Computed values

## WC-type NbN (P-6m2), at 5 GPa
DFT (LDA) results
calculated Eg: 0.00 eV
lab value: NbN (phase not stated) at ambient pressure: band gap 0 eV (a metal, no gap)

## TaSiC2 (P3m1)
DFT-PBE results
mean density of states in a window of roughly ±0.4 eV centred on EF: 0.297 states/eV per atom

## La2CrNiO6 (R-3)
r2SCAN+rVV10 results
magnetic moment per atom: 0.40 Bohr magnetons per atom

## ordered ZnS0.5Se0.5 (P3m1), +1% uniaxial strain along [0001], other dimensions held
DFT-PBEsol results
calculated direct band gap: 1.266 eV